First-principles data

1. InTaO4 in I41md, no. 109: r2SCAN splitting of the top two valence bands 0.31 eV
2. Li5MgAu6 in P2/m, no. 10: r2SCAN absorptive part of the interband relative permittivity at 3 eV 4.5, absorptive part of the interband relative permittivity at 5 eV 2.9
3. HgNi2I6 in P-31m, no. 162: r²SCAN+U+rVV10 shifted to the HSE06 gap no(589 nm) 2.75, refractive index at 589 nm for light polarized along c 2.61
4. La6Fe9Al4As in I4/mcm: r2SCAN volume per atom 20.3 A^3/atom
5. SrMnIrSi2 in I-4m2, no. 119: r2SCAN partial DOS of Sr 4d states at EF per eV and Sr atom 0.27, partial DOS of Mn 3d states at EF per eV and Mn atom 0.51, partial DOS of Ir 5d states at EF per eV and Ir atom 0.41, partial DOS of Si 3p states at EF per eV and Si atom 0.20
6. K2Ag2PaSe4 in C2/m, no. 12: HSE06 computed electronic band gap 1.96 eV
7. CsTmZnSe3 in Cmcm, no. 63: r²SCAN+rVV10 G 20.6 GPa, modulus of elasticity 50.5 GPa, Poisson coefficient 0.23, volumetric mass density 5.78 g/cm^3, bulk modulus 29.2 GPa, elastic anisotropy (universal index) 0.96 [lab value: density = 5.711 g/cm³ (orthorhombic, 153 K, calculated from X-ray cell)]
8. MgCd2O3 in Cmc21, no. 36: r2SCAN zz component of the Mg electric-field-gradient tensor in its principal axis system 0.158 ×10²¹ V/m², EFG asymmetry parameter η at the Mg site 0.36, unsigned quadrupole coupling constant (QCC) of Mg 0.758 MHz, highest pure quadrupole resonance frequency of magnesium 0.222 MHz, zz component of the Cd electric-field-gradient tensor in its principal axis system 3.87 ×10²¹ V/m², EFG asymmetry parameter η at the Cd site 0.17
9. Zr2Fe2Co2GaAl in P-4m2, no. 115: r2SCAN magnetization M 0.00 μ_B/atom
10. C10H9AuBrNS in P-1, no. 2: r²SCAN+rVV10 average Bader volume of N 10.4 Å3, average Bader volume of H 6.3 Å3, average Bader volume of Au 33.1 Å3, average Bader volume of C 10.4 Å3, average Bader volume of S 24.0 Å3, average Bader volume of Br 38.4 Å3
11. SrV10O15 in Cmce, no. 64: r²SCAN+U Pugh's ratio B/G 2.03, speed of sound (longitudinal) 7.55 km s⁻¹, transverse acoustic velocity 4.12 km s⁻¹, average sound velocity 4.59 km s⁻¹, TD 621 K, lower limit of lattice thermal conductivity 1.8 W/(m·K)
12. Nb12ZnGa3 in Pmmm, no. 47: r2SCAN average Bader charge of Nb 0.29 e, average Bader charge of Zn -0.75 e, average Bader charge of Ga -0.89 e